First-principles data

Formula, Case, Functional, Remark, "Log10 of the rate of crossing the barrier in s⁻¹ (from the gas at 1 Torr, per free site, 25 °C)", "Log10 of the rate of crossing the barrier in s⁻¹ (from the gas at 1 Torr, per free site, 250 °C)", "Log10 of the rate of crossing the barrier in s⁻¹ (from the gas at 1 Torr, per free site, 600 °C)", "Log10 of the rate constant of crossing the barrier in s⁻¹ (from the adsorbed state, 25 °C)"
F-terminated Si(111) (one F per surface Si atom), "etch step (*Si)2SiF2 + HCl(g) → (*Si)SiClF2 + *SiH (HCl breaking the Si-Si back bond; once the site has reacted with 1 F2), cell area 1.15 nm²", transition-state theory on HSE06-D3(BJ)//r2SCAN+rVV10, r2SCAN+rVV10 missed its lab check on barriers; an adsorbed atom starts beneath the surface, -22.6, -11.9, -6.0, -16.2